DFT results

Crystal & Space group & Case & Method & Result \\
\hline
brannerite-type V2CdO6 & #12 & - & r2SCAN+rVV10 & scattering efficiency of the strongest Raman line between 700 and 1400 cm⁻¹ 2215.9 10⁻⁹ per cm and steradian; scattering efficiency of all the Raman lines between 700 and 1400 cm⁻¹, longitudinal ones aside 2502.6 10⁻⁹ per cm and steradian \\
orthorhombic VCd2BiO6 & #36 & window: 700 1400 & r²SCAN & scattering efficiency of the strongest Raman line between 700 and 1400 cm⁻¹ 254.7 10⁻⁹ per cm and steradian; scattering efficiency of all the Raman lines between 700 and 1400 cm⁻¹, longitudinal ones aside 515.1 10⁻⁹ per cm and steradian; share of the strongest Raman line between 700 and 1400 cm⁻¹ in the spectrum's area 15 %; highest vibration at Γ, without the longitudinal shift 870 cm⁻¹ \\